First-principles data

- gaseous dioxane, name: 1,4-dioxane: ωB97X-D3(BJ) shortest C-H bond length 1.101 Å, longest C-H bond length 1.108 Å, C-C bond length 1.521 Å, C-O bond length 1.420 Å
- gaseous dmamp⁻, singlet, anion of: 1-dimethylamino-2-methyl-2-propoxyl radical: ωB97X-D3(BJ) shortest C-H bond length 1.101 Å, longest C-H bond length 1.119 Å, shortest C-N bond length 1.444 Å, longest C-N bond length 1.465 Å, shortest C-C bond length 1.556 Å, longest C-C bond length 1.568 Å
- gaseous dmae, name: 2-dimethylaminoethoxyl radical: ωB97X-D3(BJ) shortest C-H bond length 1.100 Å, longest C-H bond length 1.112 Å, shortest C-N bond length 1.427 Å, longest C-N bond length 1.451 Å, C-C bond length 1.595 Å, C-O bond length 1.345 Å
- gaseous HCOOMe, name: methyl formate: ωB97X-D3(BJ) shortest C-H bond length 1.088 Å, longest C-H bond length 1.099 Å, shortest C-O bond length 1.199 Å, longest C-O bond length 1.436 Å
- gaseous tmeda, name: tetramethylethylenediamine: ωB97X-D3(BJ) shortest C-H bond length 1.101 Å, longest C-H bond length 1.115 Å, C-N bond length 1.452 Å, C-C bond length 1.528 Å
- gaseous nPrCHO⁺, doublet, cation of: butanal: ωB97X-D3(BJ) shortest C-H bond length 1.099 Å, longest C-H bond length 1.124 Å, shortest C-C bond length 1.522 Å, longest C-C bond length 1.546 Å, C-O bond length 1.188 Å
- gaseous Hthd, name: 2,2,6,6-tetramethyl-3,5-heptanedione (enol): ωB97X-D3(BJ) shortest C-H bond length 1.086 Å, longest C-H bond length 1.102 Å, shortest C-C bond length 1.372 Å, longest C-C bond length 1.541 Å, shortest C-O bond length 1.244 Å, longest C-O bond length 1.326 Å
- gaseous pyridazine⁻, doublet, anion of: pyridazine: ωB97X-D3(BJ) (remark: more diffuse functions might bind the anion more; the ion is at best metastable) shortest C-H bond length 1.085 Å, longest C-H bond length 1.093 Å, shortest C-C bond length 1.384 Å, longest C-C bond length 1.437 Å, C-N bond length 1.333 Å, N-N distance 1.405 Å
- gaseous c-C6H12⁺, doublet, cation of: cyclohexane: ωB97X-D3(BJ) shortest C-H bond length 1.099 Å, longest C-H bond length 1.125 Å, shortest C-C bond length 1.493 Å, longest C-C bond length 1.688 Å
- gaseous pyrrolidine⁺, doublet, cation of: pyrrolidine: ωB97X-D3(BJ) shortest C-H bond length 1.098 Å, longest C-H bond length 1.113 Å, shortest C-C bond length 1.532 Å, longest C-C bond length 1.537 Å, C-N bond length 1.442 Å, N-H bond length 1.020 Å
- gaseous 1-C4H8⁺, doublet, cation of: 1-butene: ωB97X-D3(BJ) shortest C-H bond length 1.085 Å, longest C-H bond length 1.110 Å, shortest C-C bond length 1.412 Å, longest C-C bond length 1.519 Å
- gaseous C5Me5⁺, triplet, cation of: pentamethylcyclopentadienyl radical: ωB97X-D3(BJ) shortest C-H bond length 1.097 Å, longest C-H bond length 1.105 Å, shortest C-C bond length 1.432 Å, longest C-C bond length 1.486 Å
- gaseous MeCN⁺, doublet, cation of: acetonitrile: ωB97X-D3(BJ) shortest C-H bond length 1.096 Å, longest C-H bond length 1.123 Å, C-C distance 1.405 Å, C-N bond length 1.205 Å
- gaseous C2H5Br, name: bromoethane: ωB97X-D3(BJ) shortest C-H bond length 1.088 Å, longest C-H bond length 1.094 Å, C-C distance 1.514 Å, C-Br bond length 1.945 Å
- gaseous CH2NH2⁻, singlet, anion of: aminomethyl radical: ωB97X-D3(BJ) (remark: the ion is at best metastable) shortest C-H bond length 1.104 Å, longest C-H bond length 1.110 Å, C-N distance 1.502 Å, shortest N-H bond length 1.011 Å, longest N-H bond length 1.021 Å
- gaseous EtSH⁺, doublet, cation of: ethanethiol: ωB97X-D3(BJ) shortest C-H bond length 1.091 Å, longest C-H bond length 1.101 Å, C-C distance 1.521 Å, C-S bond length 1.780 Å, S-H bond length 1.353 Å